First-principles data

fcc Cu Σ13 (320)[001] symmetric tilt grain boundary containing Ge, one segregated atom for every 0.69 nm² of boundary by r²SCAN (remark: not checked against measurements) → segregation energy to the free surface, referenced to a substitutional solute in bulk Cu, without solute migration to another surface site after cleavage (negative favours segregation) -0.88 eV